[HSE06 + transition-state theory with a kT/h prefactor] O vacancy near the amorphous HfO2/amorphous InGaZnO4 interface, 5.7 Å into the amorphous HfO2 from interface 1, total charge +2, reaction: H in the O vacancy + H on a nearby anion → the vacancy + H2 (remark: one path at one site in one model; the products have a lower arrangement; not checked against measurements): log10 of the zero-point-corrected reverse rate per second (at 125 °C) = 10.5, log10 of the zero-point-corrected reverse rate per second (at 400 °C) = 11.7
[r2SCAN+rVV10 + transition-state theory with a kT/h prefactor] an O vacancy near the interface of amorphous Al2O3 on β-Ga2O3(-201), 0.7 Å into the amorphous Al2O3 from interface 2, total charge 0, reaction: the O vacancy + H2 → 2 H on its cations (remark: one path at one site in one model; not checked against measurements): log10 of the zero-point-corrected reverse rate per second (at 125 °C) = -8.1, log10 of the zero-point-corrected reverse rate per second (at 400 °C) = 0.7
[HSE06 + transition-state theory with a kT/h prefactor] •Ge≡Ge3 defect near the GeO2/Ge(001) interface, 1.5 Å into the Ge from interface 2, total charge 0, reaction: Ge• + HF → Ge-F + H (remark: one path at one site in one model; the released atom ends up bonded, not free; more than one step, with one saddle converged; not checked against measurements): log10 of the zero-point-corrected reverse rate per second (at 125 °C) = 4.5, log10 of the zero-point-corrected reverse rate per second (at 400 °C) = 8.2
[r2SCAN + transition-state theory with a kT/h prefactor] an O vacancy near the interface of amorphous Al2O3 on amorphous InGaZn4O7, 6.7 Å into the amorphous InGaZn4O7 from interface 2, total charge +1, reaction: H in the O vacancy → the vacancy + H on a nearby anion (remark: one path at one site in one model; the products have a lower arrangement; not checked against measurements): log10 of the zero-point-corrected reverse rate per second (at 125 °C) = -4.4, log10 of the zero-point-corrected reverse rate per second (at 400 °C) = 2.9